DFT results

Calculations on the breakup of surface-bound CH$_{3}$CHCHC into an adsorbed CH$_{3}$CCHC fragment and one hydrogen adatom on the scandium/silicon-terminated (010) face of ScSi (c the shortest axis, b the longest) with rev-vdW-DF2 (remark: this method missed its lab check) yield a forward activation barrier from the adsorbed reactant of 0.75 eV.
Calculations on RhCl3* → RhCl2* + Cl* on Si-terminated RhSi(011) (MnP type, b < a < c) with 15.2 H nm⁻² preadsorbed (A = 1.58 nm²) with RPBE//rev-vdW-DF2 (remark: an adsorbed state may be short-lived; the saddle has no imaginary mode on a rigid slab) yield a forward activation barrier from the adsorbed reactant of 0.96 eV.